Computed values

With DD-r2SCAN, we obtain for Ru on Zr's site in monoclinic ZrO2 in P21/c (net spin 2 μB at charge +2 and 3 μB at charge +1) (remark: the spin is unsure; a lower electronic state was found; from an extrapolated curve; such values missed their lab check) an energy released on relaxing charge state +2 from the equilibrium geometry of charge state +1 to its own of 1.11 eV and a Huang-Rhys parameter for charge state +2, from the relaxed geometry of charge state +1 of 28.

Calculations on a Zn atom (bonded to 4 O; 2.78 Å from the defect) at interstitial H (charge -1; as a hydroxyl; nearest metals In at 2.6 Å, Zn at 2.6 Å, Ga at 2.7 Å, In at 2.7 Å and In at 2.7 Å) in amorphous InGaZnO4 with r2SCAN (remark: such values missed their lab check; a learned potential made the glass; metals trap two of the electrons, and in HSE06 such forms are almost never as stable as charge +1) yield a ⁶⁷Zn NMR quadrupolar coupling parameter C_Q of 21.3 MHz and a quadrupolar asymmetry parameter η_Q of 0.56.

Calculations on the gas-phase dissociative electron attachment e⁻ + Mo(MeCp)(CO)2 → Mo(CO)2 + MeCp⁻ with r2SCAN-D4//ωB97X-D3(BJ) (remark: not checked against measurements; a ground state's spin is unsure) yield a thermodynamic energy threshold E_thr at 0 K of 2.66 eV.

Calculations on the reaction Ta-O + H2 → Ta-H + H-O of one molecule with one Ta-O bond in a-Ta2O5 (single site chosen for a low-energy TS and product: bond length 1.98 Å, Ta under attack bound to 5 O, departing O bound to 2 Ta with a bond angle of 105°) with r2SCAN+rVV10 (remark: a learned potential made the glass; reducing the cations instead may be far more favourable; the attacked bond doesn't fully break) yield a computed HOMO–LUMO gap of the transition-state cell at Γ of 3.23 eV and a computed Γ-point electronic gap of the cell in the reaction's final state of 3.65 eV.

With HSE06 + transition-state theory with r2SCAN prefactors, we obtain for V_O containing one H in amorphous In_3Sn_1Zn_2O_x (average over sites) (remark: a learned potential made the glass; not checked against measurements; in r2SCAN it would probably ionise first at some sites) a log10 hopping rate [s⁻¹], easiest (lowest-E_a) H hop among metals, charge +1, 100 °C of -6.7, a log10 hopping rate [s⁻¹], easiest (lowest-E_a) H hop among metals, charge +1, 250 °C of -1.0 and a log10 hopping rate [s⁻¹], easiest (lowest-E_a) H hop among metals, charge +1, 400 °C of 2.2.

With scalar-relativistic r2SCAN, we obtain for an isolated neutral Rb–Ba atom pair (lowest state identified, spin-unrestricted SCF) an expectation value of the S² operator with the atoms 1.4 Å apart of 3.76, an expectation value of the S² operator with the atoms 1.5 Å apart of 3.76, an expectation value of the S² operator with the atoms 1.6 Å apart of 0.76, an expectation value of the S² operator with the atoms 1.8 Å apart of 0.76, an expectation value of the S² operator with the atoms 2 Å apart of 0.76 and an expectation value of the S² operator with the atoms 2.2 Å apart of 0.97.

Calculations on the band of the Si-O stretch of OH bonded to Si (mixed with the motion of the slab's own bonds; bend of OH bonded to Si; one mode per cell) at the reacting site before the step O-HfCl3* + N2H4 → O-HfCl2(NHNH2)* + HCl (earlier: HfCl4 binds at O-H and loses Cl as HCl) on SiO2(101) (α-cristobalite, 4.9 single silanols/nm²) (lateral cell size 1.6 nm²) with rev-vdW-DF2 (remark: not checked against measurements) yield an absolute IR intensity A per cell (E-field perpendicular to the surface) of 1.2 km/mol.

With r2SCAN+rVV10 on r2SCAN geometries, we obtain for an extra Cu atom in hydrogenated amorphous silicon carbonitride (SiCN:H) with 21% H (mean over cells' lowest sites) (remark: not checked against measurements; the glass is a bond-switching model; charge or spin leaves the guest in some cells; the guest binds to a flaw of the glass in some cells) a donor level (+1/0) above E_v of 1.15 eV.

Calculations on CH2ICH on Ru(0001) with rev-vdW-DF2 (remark: this method missed its lab check; some starts fell apart, so it may be short-lived) yield an E_form (ref. CH4(g), HI(g), H2(g)) of 0.68 eV.

With r2SCAN, we obtain for an O atom (bonded to 2 Ga and 2 Zn; 2.98 Å from the defect) at an O vacancy holding one H (charge -1; as H on metal; the missing O was bonded to 2 Ga and 1 Zn; nearest metals Ga at 1.3 Å, Ga at 2.0 Å, Zn at 2.1 Å, Ga at 3.1 Å and Ga at 3.3 Å) in amorphous Ga-Zn oxide (Ga:Zn = 2:1) (remark: not checked against measurements; a learned potential made the glass; metals trap two of the electrons, and in HSE06 such forms are almost never as stable as charge +1; without the cell's charged background, about 0.2 eV higher per unit of positive charge; with the core hole its sign may differ) an initial-state chemical shift of the O 1s binding energy from its mean in the defect-free film of 0.55 eV and an initial-state ΔBE(O 1s) vs. the same atom without the defect of -0.08 eV.

With rev-vdW-DF2 with spin-orbit coupling, we obtain for a parallel bilayer of PtS2 on GaS in AbbA CaB stacking (sites lettered from the bottom, anions in capitals, strained to a common lattice) (remark: not checked against measurements) an E_VBM relative to the top-surface vacuum level, at k = Γ + 0.27(K − Γ) of -6.168 eV, a contribution of layer 1 from the bottom to the valence band maximum of 43 %, a contribution of layer 2 from the bottom to the valence band maximum of 57 %, a CBM with respect to the top-surface vacuum level (at 0.46 of the distance from Γ to M) of -4.799 eV, a layer-resolved CBM weight (layer 1, numbered bottom to top) of 3 % and a layer-resolved CBM weight (layer 2, numbered bottom to top) of 97 %.

Calculations on an O atom (bonded to 3 Ga; 3.72 Å from the defect) at interstitial H (charge -1; as a hydroxyl; nearest metals Ga at 2.6 Å, Ga at 2.6 Å, Ga at 2.8 Å, Ga at 2.9 Å and Ga at 3.1 Å) in amorphous Ga2O3 with LAK on r2SCAN geometries (remark: such values missed their lab check; a learned potential made the glass; metals trap two of the electrons, and in HSE06 such forms are almost never as stable as charge +1; includes a lasting rearrangement of the glass) yield a ¹⁷O NMR quadrupolar coupling parameter C_Q of 5.87 MHz.